silicon diphosphate (No. 14), calculated at 300 K by DFT (r2SCAN) → lattice thermal conductivity along the a axis within a single 100 nm grain 15 W m-1 K-1, intragranular κ_lat along the b axis (grain size 100 nm) 10 W m-1 K-1, lattice thermal conductivity along the c axis within a single 100 nm grain 12 W m-1 K-1